{"compound": "InGaZnO4 (amorphous)", "system": "In atom (bonded to 5 O; to 6 O without the defect; 2.09 Å from the defect) at an O vacancy (charge 0; the missing O was bonded to 3 In and 1 Ga; nearest metals In at 1.5 Å, In at 2.1 Å, Ga at 2.5 Å, In at 2.8 Å and Ga at 3.5 Å)", "method": "HSE06 on r²SCAN geometries", "remark": "such values missed their lab check, which had only other elements; a learned potential made the glass", "¹¹⁵In C_Q [MHz]": 196}